Nd2Be2SiO7 in P-421m
functional: HSE
high-frequency dielectric constant: 3.34
refractive index: 1.83
optical anisotropy Δn: 0.037
optical reflectivity at photon energies below E_g: 0.086
optical polarizability: 14.2 Å³ per formula unit

EuMg2Sb2 in P-3m1
functional: PBEsol+U
high-frequency dielectric constant: 11.3
ionic dielectric constant: 6.05
refractive index: 3.37
optical anisotropy Δn: 0.018
optical reflectivity at photon energies below E_g: 0.294
optical polarizability: 26.8 Å³ per formula unit

RuAlCa₂O₆ in #12
functional: r2SCAN and HSE06
high-frequency dielectric constant: 5.16
ionic dielectric constant: 17.1
refractive index: 2.27
optical anisotropy Δn: 0.016
optical reflectivity at photon energies below E_g: 0.151
optical polarizability: 14.9 Å³ per formula unit

Ag₂BaSiSe₂S₂ in #5
functional: r2SCAN and r2SCAN+rVV10
high-frequency dielectric constant: 6.17
ionic dielectric constant: 5.10
refractive index: 2.48
optical anisotropy Δn: 0.192
optical reflectivity at photon energies below E_g: 0.181
optical polarizability: 29.3 Å³ per formula unit